Formula  Space group  System  Theory  Quadrupole coupling eQVzz/h of ²⁷Al [MHz]  Net spin on the atom (in its Voronoi cell) [electrons]
sapphire (aluminum oxide)  -  calcium–silicon defect pair (Ca$_{\mathrm{Al}}$–Si$_{\mathrm{Al}}$), charge +1, spin 1/2, about C1 symmetry, nucleus: Al with 6 O at 1.80 to 2.01 Å, 2.0 Å from the atom with the most spin  DD-PBE0 on HSE06 geometries  -4.48  -0.008
wurtzite AlN  P63mc  Ca on Al's site next to O on N's site, charge +1, spin 1/2, about C1 symmetry, nucleus: Al with 4 N at 1.85 to 1.90 Å, 1.9 Å from the atom with the most spin  DD-PBE0 on HSE06 geometries  6.14  -0.004